Calculated properties

| compound | symmetry | case | functional | remark | result |
|---|---|---|---|---|---|
| NaLiTaNbO6 | R3 | biaxially strained by +3.6% in the (0001) plane | PBE | - | energy relative to the unstrained structure 16.16 meV/atom; mean biaxial stress (tension positive) 5.981 GPa |
| TaNiAl2 | I-4m2 | -1.5% [001] uniaxial strain | EAM (force field) | doubtful: it relaxed to a cell whose proportions differ from the given one's by over 8% | energy relative to the unstrained structure 0.316 meV/atom; σ (uniaxial, tension positive) -0.447 GPa |
| PtIr2Al6 | Pmmm | biaxially strained by +0.5% in the (001) plane | PET-OMAD-S (machine-learned potential) | - | energy relative to the unstrained structure 0.910 meV/atom; mean biaxial stress (tension positive) 1.688 GPa |
| Au3InBi | P2/m | -2% biaxial strain in the (001) plane | PBEsol | doubtful | energy relative to the unstrained structure 3.396 meV/atom |
| BaAg2GeS4 | I-42m | biaxially strained by +2% in the (001) plane | PET-OMat-S+D3(BJ) (machine-learned potential) | - | energy relative to the unstrained structure 5.385 meV/atom; mean biaxial stress (tension positive) 1.883 GPa |
| AgCrS2 | R3m | +0.75% uniaxial strain along [1-100] | SevenNet-0 (machine-learned potential) | - | energy relative to the unstrained structure 0.202 meV/atom; σ (uniaxial, tension positive) 0.466 GPa |
| PtNiSi2 | Pmn21 | biaxially strained by -1.2% in the (010) plane | PET-OMAD-S (machine-learned potential) | - | energy relative to the unstrained structure 2.410 meV/atom; mean biaxial stress (tension positive) -2.495 GPa |
| SnGe9Si2 | P3m1 | +2.4% biaxial strain in the (0001) plane | GFN1-xTB (tight binding) | - | energy relative to the unstrained structure 11.36 meV/atom; mean biaxial stress (tension positive) 2.978 GPa |
| monoclinic GaAlO3 | - | +1.5% [010] uniaxial strain | MACE-MPA-0+D3(BJ) (machine-learned potential) | - | energy relative to the unstrained structure 1.912 meV/atom; σ (uniaxial, tension positive) 4.036 GPa |
| Cu2InGaO4 | Pnnm | biaxially strained by +1% in the (100) plane | PET-OMat-S+D3(BJ) (machine-learned potential) | - | energy relative to the unstrained structure 2.403 meV/atom; mean biaxial stress (tension positive) 2.979 GPa |
| HfSeTe | P-6m2 | biaxially strained by -0.5% in the (0001) plane | LDA | - | energy relative to the unstrained structure 0.397 meV/atom; mean biaxial stress (tension positive) -0.567 GPa |
| K3Ca2SbO6 | Fddd | strained +3.38% in shear between [001] and [010] | PET-OMat-S (machine-learned potential) | - | energy relative to the unstrained structure 2.371 meV/atom; shear component of the stress tensor 1.443 GPa |
| bronze-phase TiO2 | - | biaxially strained by -1.6% in the (001) plane | PBE | - | energy relative to the unstrained structure 6.645 meV/atom; mean biaxial stress (tension positive) -5.369 GPa |
| Ti3Nb3Al2C4 | P-3m1 | biaxially strained by +1.5% in the (10-10) plane | SevenNet-l3i5 (machine-learned potential) | - | energy relative to the unstrained structure 5.941 meV/atom; mean biaxial stress (tension positive) 4.735 GPa |
| Ca3CdO4 | Cmmm | -0.5% uniaxial strain along [100] | PBEsol | - | energy relative to the unstrained structure 0.219 meV/atom; σ (uniaxial, tension positive) -0.866 GPa |
| MgZn5O6 | P-4m2 | +0.75% [100] uniaxial strain | PET-OMAD-S (machine-learned potential) | - | energy relative to the unstrained structure 0.227 meV/atom; σ (uniaxial, tension positive) 0.828 GPa |